Simulation summary

| Compound | Symmetry | System | Theory | Remark | Result | measured |
|---|---|---|---|---|---|---|
| MnAuAl4 | #97 | - | SevenNet-0 (machine-learned potential) | doubtful: it relaxed to a cell whose proportions differ from the given one's by over 8% | lowest zone-centre optic mode frequency (negative when imaginary) 65.10 1/cm | - |
| Y2Sc2GaN5 | #139 | - | PET-OMAD-S (machine-learned potential) | - | shear modulus (VRH average) 122.5 GPa; VRH-averaged elastic modulus E 297.8 GPa; C11 335.8 GPa; C12 63.56 GPa; C13 101.3 GPa; C33 375.9 GPa | - |
| Ti2MoPt | #225 | - | GGA-PBE | - | ΔEf -0.6 eV atom⁻¹ | - |
| YCo4Ni | P-6m2 | +6.75% shear strain between [11-20] and [0001] | SevenNet-0 (machine-learned potential) | - | strain energy 10.76 meV per atom; σ_shear 3.647 GPa | - |
| WMoS2Se2 | #164 | under uniaxial strain of -1% in the [1-100] direction | r²SCAN+D3(BJ) | - | average transverse strain 0.187 % | - |
| NaMnVF6 | #102 | - | MACE-MPA-0 (machine-learned potential) | - | B0 67 GPa | - |
| MnCr2O4 | #216 | in the MnAl2O4 lattice | GGA-PBEsol | - | magnetic moment 0.9 Bohr magnetons per atom | unstrained MnCr2O4 (spinel, Fd-3m): saturation moment per atom = 0.171 μB |
| RbLiSe2 | P63/mmc | - | HSE06@PBE | - | calculated Eg 1.8 eV | - |
| Nb2CN | #227 | - | GGA-PBE | doubtful: it includes the strain energy of another functional's geometry | ΔEf -0.9 eV atom⁻¹ | - |
| SnSiC2 | #186 | under uniaxial strain of -1.5% in the [0001] direction | GGA-PBE | - | strain energy 3.639 meV per atom; uniaxial stress (+ tensile, − compressive) -5.861 GPa | - |
| GeSi3 | #12 | under 2 GPa pressure | HSEsol | - | calculated Eg 1.0 eV | - |
| Mn2NiCu | R3m | +3.6% shear strain between [0001] and [11-20] | r2SCAN meta-GGA | - | ⟨dNN⟩ 2.398 angstrom; minimum distance from Ni to its nearest neighbors 2.447 angstrom; longest Ni bond length in the first coordination shell 2.559 angstrom | - |